DFT results

crystal  space group  system  experiment  functional  calculated E$_g$ [eV]
ordered SnS$_{1.8}$Se$_{0.2}$  Cm  -  -  PBE+D3(BJ)  1.07
CoFe  -  (001)-oriented film, about 8 Å thick ({110} on the underlying cubic axes), with Cu for the outermost Fe  -  DFT-PBEsol  0.00
YGaAl2N4  C2/m  (010) surface, 6.1 Å film  -  DFT-HSE06  2.09
potassium iodide  -  (001)-oriented film, about 10 Å thick  -  DFT-HSE06  5.01
Pb5S4Se  R-3m  -  -  DFT-PBEsol  0.18
ZrTi$_5$N$_6$ (100)  C2/m  12.8 Å film  -  vdW-DF-C09  0.00
Si7Ge2C2Sn3  Cm  -  -  DFT-PBEsol  0.00
zinc-blende Si$_{0.5}$Ge$_{0.5}$ (110)  F$\bar{4}$3m  3.9 Å film, hydrogen-capped  Si0.5Ge0.5 (alloy, amorphous): optical gap 1.43 eV (film, hydrogenated a-Si,Ge:H, about 50 at.% Ge, magnetron sputtered, Tauc plot)  DFT-r2SCAN  2.44
CsRbO2  Imm2  (100) surface, 8.4 Å film  -  HSE06@PBE  2.35
W$_3$MoS$_4$TeSe$_3$  Pm  -  -  HSE06@PBE  1.13
LaBiS$_3$ (11$\bar{2}$0)  P3m1  4.6 Å film  -  HSE06@PBE  2.31
half-Heusler MgPtSb (110)  -  4.5 Å film  -  DFT-PBE  0.00